Computed values

r2SCAN meta-GGA run on polar orthorhombic ZrO₂ (space group Pca2₁), monodomain (111) film at a biaxial strain of +2%, Voigt axes set with 1 on the long axis and 3 on the polarization vector counted from the fluorite structure (remark: not checked against measurements) finished: piezoelectric constant d33,f of a clamped film (along its normal) = -1.21 pm/V
transition-state theory on rev-vdW-DF2//r²SCAN+rVV10 run on amorphous Al₂O₃ with 7.2 OH per 100 Å² of surface, reaction O-H* + WCl5 → O-WCl4* + HCl at a full inhibitor layer of bis(dimethylamino)dimethylsilane (bound by SiMe2(NMe2)2 + H* → SiC4H12N* + C2H7N; 1.8 per nm²), less one molecule per cell,, supercell area 1.11 nm², p_gas = 10 Pa (remark: not checked against measurements; one patch of a glass that a learned potential made; the slab has a lower form; with estimated vibrations) finished: log10 of the net rate per site in s⁻¹, ignoring competing reactions (250 °C) = 4.1, log10 of the net rate per site in s⁻¹, ignoring competing reactions (400 °C) = 4.0, log10 of the net rate per site in s⁻¹, ignoring competing reactions (550 °C) = 4.0